First-principles data

With r2SCAN+rVV10, we obtain for the 197Au Mössbauer spectrum of CaLuAuTe3 [P21/m] a gold quadrupole splitting Δ of 1.25 mm/s, a zz component of the Au electric-field-gradient tensor in its principal axis system of 11.1 ×10²¹ V/m² and an EFG asymmetry parameter η at the Au site of 0.58.
Calculations on the 193Ir Mössbauer effect in Ga5 Ir1 Mg1 [P4/mmm] with r2SCAN yield an iridium quadrupole splitting Δ of 1.60 mm/s, a zz component of the Ir electric-field-gradient tensor in its principal axis system of 10.3 ×10²¹ V/m² and an EFG asymmetry parameter η at the Ir site of 0.00.